Computed values

surface reaction NH(ads) → H(ads) + N(ads) on Si-terminated C49-phase TiSi2(021) (a < c < b setting) by optB88-vdW//rev-vdW-DF2 (remark: the same calculation in rev-vdW-DF2 missed its lab check) → activation barrier from the adsorbed reactant 1.36 eV
reaction CoCp(CO)2* → CoCp(CO)* + CO* on Al/Co-terminated CoAl(110) by r²SCAN+rVV10//rev-vdW-DF2 (remark: the same calculation in rev-vdW-DF2 missed its lab check; the program warned about an electronic state; it probably has a faster way to split; the slab's lower magnetic state isn't used) → activation barrier from the adsorbed reactant 0.00 eV, energy of the transition state relative to the gas-phase reactant -3.22 eV